DFT results

compound & case & method & remark & heat of reaction at 298 K (ΔH) [eV] \\
\hline
reaction RhH(PF3)4(g) + 9/4 O2(g) → Rh(s) + 4 POF3(g) + 1/2 H2O(g) & - & ωB97M(2) with measured sublimation enthalpies & the same calculation in ωB97M-V missed its lab check & -10.94 \\
reaction Mo(acac)3(g) + 0.4688 AlH3(N(CH3)3)(g) → Mo(s) + 0.4688 AlH3(g) + 51/16 CH2CCHCCH(g) + 0.4688 HCN(g) + 6 H2O(g) & acac: acetylacetonate & ωB97M-V with measured sublimation enthalpies & this method missed its lab check & 13.60 \\
reaction Ir(MeCp)(chd)(g) + 63/2 N2O(g) → Ir(s) + 12 CO2(g) + 63/2 N2(g) + 15/2 H2O(g) & chd: 1,3-cyclohexadiene & CCSD(T) with measured sublimation enthalpies & - & -97.88 \\
reaction 3 Mo(PF3)6(g) + 1/2 Si2H6(g) → Mo3Si(s) + 18 PF3(g) + 3/2 H2(g) & - & ωB97M-V with measured sublimation enthalpies and rev-vdW-DF2's formation energy of the solid & this method missed its lab check & 5.18 \\
reaction Ru(Me-amd)2(CO)2(g) + SiH4(g) → Ru(s) + SiH3N(C(CH3)(NCH3))(CH3)(g) + CH3NHCHCH2(g) + CH2NH(g) + 2 CO(g) & Me-amd: N,N'-dimethylacetamidinate & ωB97M-V with measured sublimation enthalpies & this method missed its lab check & 1.19 \\
Ni2Si deposition via 2 Ni(CO)4(g) + 3 SiH2Cl2(g) → Ni2Si(s) + 2 SiHCl3(g) + 8 CO(g) + 2 H2(g) & - & CCSD(T) with measured sublimation enthalpies and rev-vdW-DF2's formation energy of the solid & - & 1.72 \\
the reaction Ni(iPr-amd)2(g) + 3/2 SiH3Cl(g) → NiSi(s) + 2 CH3CH(CH3)NC(CH3)NC(CH3)CH3(g) + 1/2 SiHCl3(g) + 3 H2(g) & iPr-amd: N,N'-diisopropylacetamidinate & ωB97M-V with measured sublimation enthalpies and rev-vdW-DF2's formation energy of the solid & this method missed its lab check & -0.66 \\
reaction of gaseous MoBr4 with 4 SiH4(g) to give solid MoSi2, 2 SiBr2(g) and 8 H2(g) & - & CCSD(T) with measured sublimation enthalpies and rev-vdW-DF2's formation energy of the solid & - & -2.20 \\